HSE06 run on rhombohedral Ta4Cr (R-3m) finished: volume = 16.8 Å³/atom
PET-MAD-S 1.6 (machine-learned potential) run on rhombohedral NaAuH2 (R-3m) finished: volume = 14.2 Å³/atom
OFR2 run on tetragonal MgZnS2 (P-4m2) finished: volume = 20.8 Å³/atom
AM05 run on tetragonal Sc2ZrIn (P4/mmm) finished: volume = 22.4 Å³/atom
PBEsol run on La2Y4SnSiC2 (I4/mmm) finished: volume = 23.7 Å³/atom
PBEsol run on Ti2Pt2SiGe (P-4m2) finished: volume = 16.9 Å³/atom
HSE06 run on tetragonal Zr2CuGe (P4/mmm) finished: volume = 17.9 Å³/atom
PET-OMAD-S (machine-learned potential) run on orthorhombic CsSnH (Ama2) finished: volume = 32.3 Å³/atom
HSE06 run on monoclinic AlGaAsSb (Cc) finished: volume = 25.9 Å³/atom
PET-OMat-S (machine-learned potential) run on tetragonal KRbMg2Bi2 (P4mm) finished: volume = 36.1 Å³/atom
r2SCAN run on hexagonal Ta2CSb (P63/mmc) finished: volume = 15.8 Å³/atom
N12 run on tetragonal NaBaTeF (P4/nmm) finished: volume = 27.1 Å³/atom